Simulation summary

With LAK + Landauer transport, we obtain for Sc at the Σ11 (113)[1-10] symmetric tilt grain boundary in fcc Rh (substituting for Rh, 1.19 solute atoms per nm²) (remark: the same calculation in r2SCAN missed its lab check on pure metals' clean boundaries; may not be converged) an increase in resistance-area product over the clean boundary of 0.066 fΩ m², an AR of 0.252 fΩ m², a R̄ of 37.5 % and an areal Landauer conductance of 1.486 ×10¹⁵ S/m². With r2SCAN-D4//ωB97X-D3(BJ), we obtain for the gas-phase dissociation Ta(tBu)Cl4 → TaCl4 + tBu (remark: not checked against measurements) a dissociation energy at 0 K of 1.73 eV. Calculations on the aq. reaction producing SiF(CH3)2(NH2) + SiH3(NH2) from Si(CH3)2(NH2)(NHSiH3) + HF (undissociated molecules at 1 mol/L in pure water, no explicit solvent) with PBE0-D3(BJ)/SMD//B3LYP-D4 (remark: checked against only a few measurements; the continuum hydrates HF too weakly) yield a Gibbs free energy of reaction at 25 °C of -82.3 kJ/mol. With CCSD(T)//ωB97X-D3(BJ), we obtain for the homogeneous gas-phase protolytic reaction between WF6 and H2O2 producing W(OOH)F5 and HF (remark: the same calculation in ωB97M-V missed its lab check on transition metals' reaction enthalpies) an enthalpy change of the reaction at 298 K of 8.1 kJ/mol. With r²SCAN, we obtain for a nearest-neighbor O(i)–C(Si) pair in alpha-quartz silica [P3_221] (charge 0, C1 symmetry, atom: the defect's O, with 1 C and 1 O as neighbours) a largest wavenumber from the one-atom partial Hessian (rest of the lattice frozen) of 807 cm⁻¹, a second-highest vibrational wavenumber from the single-atom partial Hessian (all other atoms frozen) of 721 cm⁻¹ and a lowest principal Einstein frequency of the atom with the rest of the lattice held fixed of 380 cm⁻¹. With HISS, we obtain for a threefold-coordinated N with a dangling bond (bonded to three Ga) near Si3N4/GaN interfaces on polar GaN faces (0.8 Å into the GaN from interface 2, the N face, (000-1), of GaN against Si3N4, total charge +1, reaction: N-H + H on an anion → bare N + H2) (remark: one path at one site in one model; the end was held apart, and is no minimum; a lower spin state wasn't relaxed; not checked against measurements) a relative energy of the final state (zero = isolated neutral dangling bond + H2 gas + hole at EV of GaN) of -0.57 eV. Calculations on an O atom (bonded to 2 In and 2 Zn; 3.77 Å from the defect) at interstitial H (charge -1; as a hydroxyl; nearest metals Ga at 2.2 Å, In at 2.5 Å, Zn at 2.6 Å, Ga at 2.7 Å and Ga at 2.8 Å) in amorphous InGaZnO4 quenched at 3 K/ps with HSE06 on r2SCAN geometries (remark: such values missed their lab check; a learned potential made the glass; it may ionize in a larger cell; metals trap two of the electrons, and in HSE06 such forms are almost never as stable as charge +1; includes a lasting rearrangement of the glass; the sign means little, as η is near 1) yield a ¹⁷O C_Q of -3.08 MHz. Calculations on C on O's site with added F near the interface of amorphous Al2O3 on amorphous InGaZnO4 (1.2 Å into the amorphous InGaZnO4 from interface 1) with HISS (remark: one site in one model; includes a wider rearrangement of the stack; a nearby site is lower; a lower state of another sort isn't counted; not checked against measurements) yield an Eb(F) at constant q = +3 (vs. free F atom, Eb > 0 means bound) of 5.31 eV, a binding energy of F relative to a free F atom (positive if bound), Fermi level at the VBM of amorphous InGaZnO4 of 0.77 eV, a fluorine binding energy (positive when bound, relative to the free atom) for a midgap Fermi level in amorphous InGaZnO4 of 2.55 eV and an energy released on binding a free F atom, with the Fermi level at the conduction-band minimum of amorphous InGaZnO4 of 4.32 eV. With ωB97M-V//ωB97X-D3(BJ), we obtain for gaseous SiMeEt (name: ethyl(methyl)silicon) a Si 3p character of the excess-electron orbital in the relaxed anion of 92 %, a H 1s character of the excess-electron orbital in the relaxed anion of 6 % and a root-mean-square orbital radius r_rms of the excess electron (relaxed anion) of 2.1 Å. With rev-vdW-DF2, we obtain for Si atom adsorbed on the Mo(321) surface a shortest interfacial Si–Mo bond, adsorbate Si to surface Mo of 2.51 Å. With rev-vdW-DF2, we obtain for the reaction AlCpCl2* → AlCpCl* + Cl* on Al/Sc-terminated Al3Sc(111) a TS Al···Cl distance (bond cleavage) of 3.08 Å, a transition-state imaginary-mode wavenumber with immobile slab atoms, sign dropped of 43 cm⁻¹, a net atomic Bader charges summed over the adsorbate in the transition state of -1.20 e and a ΔZPE‡ (forward) of -0.01 eV. Calculations on N(Te) in alpha-antimony telluride (on the 6c site with 3 Sb neighbours at a mean 3.00 Å, with the pure elements as reservoirs) with rev-vdW-DF2 with HSE06 band edges (remark: an unsure finite-size correction; not checked against measurements) yield a formation energy ΔEf with the Fermi level at the center of the bandgap of 1.83 eV and a preferred defect charge q with the electron chemical potential at mid-gap of -1 e. With r2SCAN+rVV10, we obtain for (Zn, Hf)-codoped w-GaN with Zn on 8.33% and Hf on 8.33% of cation sites ((0001) film at 0% biaxial strain, one quasi-random Ga40Zn4Hf4N48 cell) an effective number of nearest neighbors of N of 4.0 and a mean bond distance of N to its bonded neighbours of 1.961 Å. With r²SCAN, we obtain for an excess Ru atom in non-crystalline Zn2SiO4 (charge +2, mean over cells) (remark: a learned potential made the glass) a Bader net charge qB of Ru at the initial site of the migration path of 1.19 e, a M_tot (initial state of migration) of 2 Bohr magnetons, a shortest interatomic distance to Ru in the initial state of migration of 1.99 Å and a strain energy of the amorphous host at the initial state of the hop of 3.89 eV. Calculations on aluminum substituted for nickel at the (110) twin boundary in MnP-structured NiSi (1.47 solute atoms per nm²) with PBEsol + Landauer transport (remark: the same calculation in r2SCAN missed its lab check on pure metals' clean boundaries; may not be converged) yield an increase in resistance-area product over the clean boundary of 0.010 fΩ m², an AR of 1.15 fΩ m², a R̄ of 41.6 % and an areal Landauer conductance of 0.3605 ×10¹⁵ S/m². Calculations on a surface Ru atom (bonded to H and 9 Ru; 1.2 Å below the adsorbate-free surface's top heavy atom) beside intact adsorbed HexSH on Ru(0001), with a quarter layer of O in hcp hollows (2×2) (coverage 0.99 per nm²) with r2SCAN+rVV10 yield a bonded Ru–H distance of 2.04 Å, a smallest bonded Ru–Ru distance of 2.56 Å and a longest Ru-Ru bond distance of 2.71 Å. Calculations on an In atom (bonded to 6 O; 2.82 Å from the defect) at interstitial H (charge +1; as a hydroxyl; nearest metals Zn at 2.5 Å, Zn at 2.6 Å, In at 2.7 Å, In at 2.8 Å and Ga at 2.9 Å) in amorphous multicomponent oxide with In, Ga and Zn cations in a mole ratio of 1:1:2 with r²SCAN (remark: not checked against measurements; a learned potential made the glass; includes a lasting rearrangement of the glass; without the cell's charged background, about 0.2 eV higher per unit of positive charge; with the core hole its sign may differ) yield an In 1s XPS binding energy shift (initial-state approximation) referenced to the mean of all In sites in the defect-free film of 0.06 eV and an initial-state In 1s core-level shift (CLS) from the same atom's binding energy in the pristine structure of 0.03 eV. Calculations on an O atom (bonded to 2 Ga and 1 Zn; 3.20 Å from the defect) at an O vacancy holding two H (charge +2; as one H on metal and a hydroxyl; the missing O was bonded to 3 Ga; nearest metals Ga at 1.8 Å, Ga at 2.4 Å, Ga at 2.8 Å, Ga at 2.9 Å and Ga at 3.1 Å) in amorphous multicomponent oxide with In, Ga and Zn cations in a mole ratio of 1:4:1 with r²SCAN (remark: such values missed their lab check; a learned potential made the glass) yield a ¹⁷O C_Q of 4.93 MHz and a quadrupolar asymmetry of 0.62. With rev-vdW-DF2, we obtain for the reaction Ru(Me-amd)2(CO)2(g) + 6 Al(CH3)3(g) → RuAl6(s) + 2 CH3CHNCH3(g) + CH2NH(g) + HCN(g) + 2 CO(g) + 18 CH3(g) (Me-amd: N,N'-dimethylacetamidinate) (remark: this method missed its lab check, putting depositions too far uphill) a reaction energy (electronic) of 34.89 eV, a reaction Gibbs energy at 200 °C with all gaseous species at partial pressures of 1 bar of 21.93 eV, a reaction Gibbs energy at 300 °C with all gaseous species at partial pressures of 1 bar of 19.62 eV and a reaction Gibbs energy at 400 °C with all gaseous species at partial pressures of 1 bar of 17.35 eV. Calculations on C in place of O at the 180° domain wall on (010) in polar orthorhombic (Pca21) Hf0.5Zr0.5O2 (with the tetragonal pattern reversed and the polar layers in register, which is locally Pbca, cations ordered in planes that alternate along c, charge -2, defect at (0.25, 0.75, 0.25) of the non-polar parent's cell, 3-fold O site, one defect per 53 Å² of wall, wall moving with oxygen crossing the cation plane) with HSE06 on r2SCAN+rVV10 geometries (remark: not checked against measurements; uncorrected for its images' field, which can attract the wall) yield a ΔE‡ of the domain-wall step through the defect, easier direction of 0.802 eV, an Ea for the wall step through the defect, harder direction of 0.872 eV, an overall DW propagation barrier across the defect site (easier direction) of 1.085 eV and an overall migration barrier of the domain wall past the defect in the harder direction of 1.090 eV. With r2SCAN+rVV10 on rescaled rev-vdW-DF2 geometries, we obtain for the CoSi(100) slab with one W atom substituted at the Si site 4.4 Å below its Co/Si-terminated surface (remark: the same calculation in rev-vdW-DF2 missed its lab check on pure metals; the slab may have a lower magnetic state; the clean slab may be magnetic) a reaction energy ΔE for host + W(s) → W-substituted host + Si(s) of 2.40 eV. Calculations on an ordered monolayer of the phosphonic acid C12H27O3P (R-PO(OH)2 → RPO3H* + ½ H2, R = dodecyl) on bare Cu(111) surface (5.21 molecules per nm², 2 per cell) with rev-vdW-DF2 (remark: this kind of calculation missed its lab check; such changes were mostly too negative) yield a ΔΦ of -1.08 eV. With r2SCAN molecular dynamics, we obtain for one impact of a neutral 12 eV He atom on p(2×2)-reconstructed clean Si(100) with buckled dimers (incident along the normal, aimed at a point 0.1 Å from the middle of the widest gap between the top atoms, on a line that passes 2.00 Å from Si 1.4 Å below the top and 0.10 Å from Si 2.7 Å below the top, slab at 0 K, depths below the host's highest atom, negative above it) (remark: one trajectory, not a mean) a distance from the projectile to the nearest atom at 0.5 fs of 3.02 Å, a distance from the projectile to the nearest atom at 3.3 fs of 2.57 Å, a distance from the projectile to the nearest atom at 6 fs of 2.20 Å, a distance from the projectile to the nearest atom at 9 fs of 1.57 Å, a distance from the projectile to the nearest atom at 13.5 fs of 1.04 Å and a distance from the projectile to the nearest atom at 14.9 fs of 1.12 Å. With HSE06 on r2SCAN+rVV10 geometries, we obtain for the 2H polytype of WS2 (P63/mmc) with nitrogen replacing 6.25% of the sulfur (2.3×10²¹ dopant atoms per cm³) (bulk layered crystal, periodic array of neutral dopants, at the undoped r2SCAN+rVV10 lattice, no spin-orbit coupling) (remark: not checked against measurements; its carriers are neither clearly free nor bound) an energy of the conduction valley at 0.25 of the way from K to H relative to the band edge (undoped host) of 0.126 eV and a change on doping in the energy of the conduction valley at 0.25 of the way from K to H relative to the band edge of -0.287 eV.